First-principles data

## the gas-phase dissociative ionization e⁻ + SiH3(CH2SiMe3) → SiH3⁺ + CH2SiMe3 + 2 e⁻
ωB97M-V//ωB97X-D3(BJ) results
remark: not checked against measurements
thermodynamic threshold energy at 0 K: 11.78 eV

## the gas-phase dissociative ionization e⁻ + RhCp(CO)(NMe3) → RhCp(CO)⁺ + NMe3 + 2 e⁻
PBE0-D3(BJ)//ωB97X-D3(BJ) results
remark: not checked against measurements
thermodynamic threshold energy at 0 K: 8.17 eV

## the gas-phase dissociative ionization e⁻ + Mo(CO)(PMe3) → Mo(PMe3)⁺ + CO + 2 e⁻
PBE0-D3(BJ)//ωB97X-D3(BJ) results
remark: not checked against measurements
thermodynamic threshold energy at 0 K: 6.64 eV

## gas-phase dissociative electron attachment e⁻ + MoO2(OMe) → MoO(OMe) + O⁻
CCSD(T)//ωB97X-D3(BJ) results
remark: not checked against measurements; some of this molecule's thresholds have a large triples correction
thermodynamic threshold energy at 0 K: 5.01 eV

## SnF3⁻ formation through loss of neutral NH2 in DEA to gaseous SnF3(NH2)
B2GP-PLYP-D3(BJ)//ωB97X-D3(BJ) results
remark: not checked against measurements
thermodynamic threshold energy at 0 K: -1.10 eV

## gas-phase dissociative electron attachment e⁻ + GeF4(NHMe2) → GeF3(NHMe2)⁻ (as loosely held pieces) + F
PBE0-D3(BJ)//ωB97X-D3(BJ) results
remark: not checked against measurements
thermodynamic threshold energy at 0 K: 2.00 eV

## gas-phase dissociative electron attachment e⁻ + Ta(NtBu)Cl → TaCl + NtBu⁻
PBE0-D3(BJ)//ωB97X-D3(BJ) results
remark: not checked against measurements; includes a large, rough spin-orbit shift; a ground state's spin is unsure
thermodynamic threshold energy at 0 K: 5.77 eV

## gas-phase electron-impact dissociative ionization SnF4(OH2) + e⁻ → H2O⁺ + SnF4 + 2e⁻
ωB97M-V//ωB97X-D3(BJ) results
remark: not checked against measurements
thermodynamic threshold energy at 0 K: 13.20 eV

## gas-phase dissociative electron attachment e⁻ + BMe2(OAc) → BMe(OAc)⁻ + CH3
r2SCAN-D4//ωB97X-D3(BJ) results
remark: not checked against measurements
thermodynamic threshold energy at 0 K: 2.71 eV

## the gas-phase dissociative electron attachment e⁻ + CF3C≡CF → CF3 + C2F⁻, parent molecule: tetrafluoropropyne
CCSD(T)//ωB97X-D3(BJ) results
remark: not checked against measurements
thermodynamic threshold energy at 0 K: 2.16 eV

## the gas-phase dissociative ionization e⁻ + C3F8 → i-C3F7 + F⁺ + 2 e⁻, parent molecule: octafluoropropane
PBE0-D3(BJ)//ωB97X-D3(BJ) results
thermodynamic threshold energy at 0 K: 22.23 eV

## the gas-phase dissociative electron attachment e⁻ + SnMe3(OCH2CF3) → SnMe3⁻ + OCH2CF3
ωB97M-V//ωB97X-D3(BJ) results
remark: not checked against measurements
thermodynamic threshold energy at 0 K: 2.20 eV

## dissociative attachment of a free electron to an isolated ClF molecule producing Cl and F⁻
ωB97M-V//ωB97X-D3(BJ) results
remark: not checked against measurements
thermodynamic threshold energy at 0 K: -0.69 eV

## gas-phase dissociative electron attachment e⁻ + iPrNH2 → iPr + NH2⁻, parent molecule: isopropylamine
ωB97M-V//ωB97X-D3(BJ) results
remark: not checked against measurements
thermodynamic threshold energy at 0 K: 2.92 eV

## gas-phase dissociative electron attachment e⁻ + n-C6H14 → CH3CH2CHCH2CH2CH3 + H⁻, parent molecule: hexane
r2SCAN-D4//ωB97X-D3(BJ) results
remark: not checked against measurements
thermodynamic threshold energy at 0 K: 3.25 eV

## gas-phase dissociative ionization e⁻ + Ni(CO)3(thf) → Ni(CO)2(thf)⁺ + CO + 2 e⁻, thf: tetrahydrofuran
B2GP-PLYP-D3(BJ)//ωB97X-D3(BJ) results
remark: not checked against measurements; the double hybrid and the other functionals disagree
thermodynamic threshold energy at 0 K: 9.44 eV

## gas-phase dissociative ionization e⁻ + n-C4F9 → C2F5 + C2F4⁺ + 2 e⁻, parent molecule: nonafluorobutyl radical
B2GP-PLYP-D3(BJ)//ωB97X-D3(BJ) results
remark: not checked against measurements
thermodynamic threshold energy at 0 K: 11.39 eV

## gas-phase dissociative ionization e⁻ + Si(CH2Ph)(OMe)3 → Si(OMe)3⁺ + CH2Ph + 2 e⁻
PBE0-D3(BJ)//ωB97X-D3(BJ) results
remark: not checked against measurements
thermodynamic threshold energy at 0 K: 9.63 eV

## gas-phase negative ion formation via e⁻ + RhOI2 → RhOI⁻ + I
CCSD(T)//ωB97X-D3(BJ) results
remark: not checked against measurements; some of this molecule's thresholds have a large triples correction
thermodynamic threshold energy at 0 K: -0.90 eV

## the gas-phase dissociative ionization e⁻ + CH2=CHCN → CHCHCN + H⁺ + 2 e⁻, parent molecule: acrylonitrile
ωB97M-V//ωB97X-D3(BJ) results
thermodynamic threshold energy at 0 K: 18.29 eV

## gas-phase negative ion formation via e⁻ + POI → PI⁻ + O
r2SCAN-D4//ωB97X-D3(BJ) results
remark: not checked against measurements
thermodynamic threshold energy at 0 K: 4.88 eV

## gas-phase ion-pair formation e⁻ + GeN → Ge⁻ + N⁺ + e⁻, parent molecule: germanium mononitride
PBE0-D3(BJ)//ωB97X-D3(BJ) results
remark: not checked against measurements
thermodynamic threshold energy at 0 K: 16.82 eV

## gas-phase DI channel e⁻ + InCl(AsH3) → 2e⁻ + In(AsH3)⁺ + Cl
r2SCAN-D4//ωB97X-D3(BJ) results
remark: not checked against measurements
thermodynamic threshold energy at 0 K: 9.85 eV

## Ru(CO)3⁻ formation through loss of neutral CO in DEA to gaseous Ru(CO)4
r2SCAN-D4//ωB97X-D3(BJ) results
remark: not checked against measurements
thermodynamic threshold energy at 0 K: -0.11 eV

## gas-phase negative ion formation via e⁻ + SnFBr2 → SnBr2 + F⁻
PBE0-D3(BJ)//ωB97X-D3(BJ) results
remark: not checked against measurements
thermodynamic threshold energy at 0 K: -0.28 eV

## gas-phase electron-impact dissociative ionization e + CoCl2(AsH3) → CoCl2⁺ + AsH3 + 2e
B2GP-PLYP-D3(BJ)//ωB97X-D3(BJ) results
remark: not checked against measurements
thermodynamic threshold energy at 0 K: 11.19 eV

## gas-phase dissociative electron attachment e⁻ + Ti(NH2)2(NMe2) → Ti(NH2)2⁻ + NMe2
B2GP-PLYP-D3(BJ)//ωB97X-D3(BJ) results
remark: not checked against measurements; spin-contaminated
thermodynamic threshold energy at 0 K: 3.37 eV

## the gas-phase dissociative electron attachment e⁻ + PHCl2 → PHCl + Cl⁻
r2SCAN-D4//ωB97X-D3(BJ) results
remark: not checked against measurements
thermodynamic threshold energy at 0 K: -0.29 eV

## formation of the Ge(GeH3)Cl2⁺/Cl⁻ ion pair in electron collisions with free Ge(GeH3)Cl3 molecules
PBE0-D3(BJ)//ωB97X-D3(BJ) results
remark: not checked against measurements
thermodynamic threshold energy at 0 K: 7.79 eV

## gas-phase dissociative electron attachment e⁻ + AlMe(NH2)2 → AlMe(NH2)⁻ + NH2
B2GP-PLYP-D3(BJ)//ωB97X-D3(BJ) results
remark: not checked against measurements
thermodynamic threshold energy at 0 K: 3.73 eV

## the gas-phase dissociative electron attachment e⁻ + CoCl(CO)3 → Co(CO)3 + Cl⁻
ωB97M-V//ωB97X-D3(BJ) results
remark: not checked against measurements; a ground state's spin is unsure
thermodynamic threshold energy at 0 K: 0.05 eV

## the gas-phase dissociative ionization e⁻ + Al(SH)2 → Al(SH) + SH⁺ + 2 e⁻
r2SCAN-D4//ωB97X-D3(BJ) results
remark: not checked against measurements
thermodynamic threshold energy at 0 K: 12.94 eV